Computed values

Within PBE, Lu5Mn2O12 in C2/m is found to have a volume of 12.2 Å³ per atom.

N2S5O6 in P1, no. 1 was studied in r2SCAN+D4, where its volume equals 16.5 Å³ per atom.

CaCe2Os3Si3 in P4/nmm, no. 129 was studied in r²SCAN, where its largest atomic moment equals 0.93 μB, its magnetisation equals 0.15 T, its size of the spin polarisation at Fermi level equals 17 % and its lead of parallel spins over the best other order equals 0.0 meV per magnetic atom.

CsNO3 in P63mc was studied in r2SCAN+rVV10, where its shear modulus equals 6 GPa and its Young's modulus equals 17 GPa.

K2InBi in Ibca, no. 73 was studied in r²SCAN, where its calculated least direct gap equals 0.42 eV.

Within r²SCAN, LiH2PO4 in P2_1, no. 4 is found to have a magnetic moment of 0.00 μB per atom.

Ru2TaSi in I4/mmm was studied in PBE, where its shear modulus equals 80 GPa and its Young's modulus equals 216 GPa.

SrLa3Al8 in P-4m2 was studied in r²SCAN, where its magnetic moment equals 0.00 μB per atom.